Calculated properties

formula; space group; method; calculated E_g (direct) [eV]
Li₄CaBi₂; R3̄m; HSE06; 1.573
Mg₄TaVAs₆; Cm; HSE06; 1.141